[HSE06 hybrid DFT] YB4(101) surface (P4/mbm, #127), thickness t = 5.2 Å (remark: doubtful: it includes the strain energy of another functional's geometry): specific surface energy = 2.46 J m-2
[HSE06 hybrid DFT] Y4ZnC2Bi(11-20) surface (P-6m2, #187), thickness t = 7.2 Å (remark: doubtful: it includes the strain energy of another functional's geometry): specific surface energy = 0.85 J m-2
[r2SCAN meta-GGA] SnFe5(10-10) surface (P-3m1, #164), thickness t = 3.5 Å: specific surface energy = 2.14 J m-2
[PBEsol+D3] SnO2(001) surface (Pnma, #62), thickness t = 5.6 Å (remark: doubtful: it includes the strain energy of another functional's geometry): specific surface energy = 0.95 J m-2
[DFT-LDA] WGe2(101) surface (I4/mmm, #139), thickness t = 6.1 Å (remark: doubtful: it includes the strain energy of another functional's geometry): specific surface energy = 1.98 J m-2
[r2SCAN+rVV10] IrRhNi2Al4 (R-3m), (11-20) surface, 4.2 Å film: specific surface energy = 2.10 J m-2
[DFT (PBEsol)] ZrMoO4 (I41/amd), (110) surface, 3.5 Å film (remark: doubtful): specific surface energy = 1.02 J m-2
[HSE06 hybrid DFT] Hf3Si2 (P4/mbm), (101) surface, 9.6 Å film (remark: doubtful: it includes the strain energy of another functional's geometry): specific surface energy = 2.53 J m-2
[DFT (PBEsol)] RhMo4V5(101) surface (P4/mmm, #123), thickness t = 8.9 Å: specific surface energy = 3.26 J m-2
[DFT (PBEsol)] Cr5Co (Cmmm), (100) surface, 4.0 Å film (remark: doubtful): specific surface energy = 3.22 J m-2
[DFT (PBEsol)] CrHfP(10-10) surface (P-62m, #189), thickness t = 22.7 Å: specific surface energy = 2.63 J m-2
[r2SCAN meta-GGA] Ti3FeN (Cmcm), (110) surface, 5.7 Å film: specific surface energy = 2.37 J m-2
[r2SCAN+rVV10] Ni2Fe(110) surface (I4/mmm, #139), thickness t = 5.2 Å (remark: doubtful: it includes the strain energy of another functional's geometry): specific surface energy = 2.84 J m-2
[DFT (PBEsol)] CaMn2Sb2 (P-3m1), (11-20) surface, 4.2 Å film (remark: not the ground state): specific surface energy = 0.69 J m-2
[r2SCAN meta-GGA] rutile GeO2(100) surface, thickness t = 8.9 Å: specific surface energy = 1.23 J m-2
[WC] Pd5Hf3(110) surface (P4/mmm, #123), thickness t = 12.0 Å (remark: doubtful: it includes the strain energy of another functional's geometry): specific surface energy = 1.82 J m-2